First-principles data

| Formula | Case | Functional | Remark | Electronic density of states D(EF) in cation layer 1 [per eV per cation] | Electronic density of states D(EF) in cation layer 2 [per eV per cation] | Electronic density of states D(EF) in cation layer 3 [per eV per cation] | Electronic density of states D(EF) in cation layer 4 [per eV per cation] | Electronic density of states D(EF) in cation layer 5 [per eV per cation] | Electronic density of states D(EF) in cation layer 6 [per eV per cation] |
|---|---|---|---|---|---|---|---|---|---|
| a shorted capacitor of polar (Pca21) Hf0.5Zr0.5O2 (111) between Ir(111) electrodes | 6 cation planes thick, ordered alloy, fcc Ir strained to fit the film, abrupt single-domain model, polarization counted from cubic fluorite, with 1/2 O added for each outermost cation at its top interface, polarized toward the top interface, planes counted from the interface that the polarization points away from | r2SCAN+rVV10 | not checked against measurements | 0.046 | 0.0027 | 0.00015 | 8.9e-05 | 0.0018 | 0.035 |
| short-circuited capacitor of tetragonal P4mm KNbO₃(001) with Rh-terminated RhAl(001) electrodes | film of 16 cation layers, bottom termination NbO₂, top termination KO, CsCl-structure RhAl electrodes matched to the film lattice, ideal abrupt interfaces, single-domain, P directed away from the bottom interface, planes numbered from the bottom interface | r2SCAN+rVV10 | not checked against measurements; the electrode is strained by up to 5.6% | 0.26 | 0.0055 | 0.021 | 0.00038 | 0.0035 | 7.6e-05 |
| (0001)-oriented wurtzite Al₀.₈₆B₀.₁₄N between shorted (111)-oriented tungsten electrodes | 8 cation planes thick, ordered alloy with zigzag chains of the rarer cation, bcc W strained to fit the film, abrupt single-domain model, planes counted from the interface that the polarization points away from | r2SCAN+rVV10 | not checked against measurements | 0.0073 | 0.00066 | 7.7e-05 | 1.2e-05 | 6.2e-05 | 0.00038 |
| polar orthorhombic Hf₀.₅Zr₀.₅O₂(111) thin film (space group Pca2_1) with platinum (111) top and bottom electrodes shorted together | 6 cation planes thick, ordered alloy, fcc Pt strained to fit the film, abrupt single-domain model, polarization counted from cubic fluorite, with 1/2 O added and 1/2 H added for each outermost cation at its top interface, polarized away from the top interface, planes counted from the interface that the polarization points away from | r2SCAN+rVV10 | not checked against measurements; an electrode reconstructed | 0.013 | 0.00074 | 5.1e-05 | 0.00014 | 0.0027 | 0.044 |
| ferroelectric o-phase (Pca21) HfO₂ (001) layer between two grounded Mo (110) contacts | 8 cation planes thick, bcc Mo strained to fit the film, abrupt single-domain model, polarization counted from cubic fluorite, polarized from bottom to top, with one O moved from the film's outermost layer into the electrode at the bottom interface, one per 79 Å², neutral cell, planes counted from the interface that the polarization points away from | r2SCAN+rVV10 | not checked against measurements | 0.11 | 0.0069 | 0.00039 | 2.7e-05 | 4.8e-05 | 0.00063 |
| ferroelectric o-phase (Pca21) HfO₂ (001) layer between two grounded Pt (110) contacts | 8 cation planes thick, fcc Pt strained to fit the film, abrupt single-domain model, polarization counted from cubic fluorite, polarized from bottom to top, with one O moved from the film's outermost layer into the electrode at the top interface, one per 79 Å², neutral cell, planes counted from the interface that the polarization points away from | r2SCAN+rVV10 | not checked against measurements; the electrode is strained by up to 6.2%; an electrode reconstructed; the defect may be spread over several sites | 0.037 | 0.0032 | 0.00018 | 1.5e-05 | 2.7e-05 | 0.00032 |
| (0001)-oriented wurtzite AlN between shorted (111)-oriented platinum electrodes | 8 cation planes thick, fcc Pt strained to fit the film, abrupt single-domain model, with 1/3 N removed and 1/3 O added for each outermost cation at its top interface, polarized away from the top interface, planes counted from the interface that the polarization points away from | r2SCAN+rVV10 | not checked against measurements; an electrode reconstructed | 0.0048 | 0.00098 | 0.00010 | 2.9e-05 | 0.00011 | 0.00057 |
| short-circuited TiN(111)/Hf₀.₅Zr₀.₅O₂(001)/TiN(111) capacitor with a polar Pca2_1 film and N-terminated electrodes | 8 cation planes thick, ordered alloy, rock-salt TiN strained to fit the film, abrupt single-domain model, polarization counted from cubic fluorite, with 1/2 H added for each outermost cation at its top interface, polarized toward the top interface, planes counted from the interface that the polarization points away from | r2SCAN+rVV10 | not checked against measurements; an electrode reconstructed | 0.00032 | 1.7e-05 | 1.4e-06 | 1.1e-06 | 1.2e-05 | 0.00013 |
| (0001)-oriented wurtzite Al₀.₆₇Sc₀.₃₃N between shorted (111)-oriented platinum electrodes | 8 cation planes thick, ordered alloy with zigzag chains of the rarer cation, fcc Pt strained to fit the film, abrupt single-domain model, polarized from bottom to top, with one N vacancy in the layer of cation plane 3 from the bottom, one per 55 Å², neutral cell, planes counted from the interface that the polarization points away from | r2SCAN+rVV10 | not checked against measurements | 0.020 | 0.0036 | 0.00066 | 0.00012 | 0.00028 | 0.00064 |
| ferroelectric o-phase (Pca21) ZrO₂ (001) layer between two grounded Mo (110) contacts | 8 cation planes thick, bcc Mo strained to fit the film, abrupt single-domain model, polarization counted from cubic fluorite, polarized from bottom to top, with one O moved from the film's outermost layer into the electrode at the top interface, one per 80 Å², neutral cell, planes counted from the interface that the polarization points away from | r2SCAN+rVV10 | not checked against measurements | 0.087 | 0.0048 | 0.00026 | 2.6e-05 | 5.6e-05 | 0.00069 |
| (0001)-oriented wurtzite Al₀.₆₇Sc₀.₃₃N between shorted (110)-oriented molybdenum electrodes | 8 cation planes thick, ordered alloy with zigzag chains of the rarer cation, bcc Mo strained to fit the film, single domain, with 1/3 O added for each outermost cation at its top interface, polarized away from the top interface, planes counted from the interface that the polarization points away from | r2SCAN+rVV10 | not checked against measurements; an interface reacted | 0.026 | 0.0027 | 0.00029 | 7.5e-05 | 0.00027 | 0.0014 |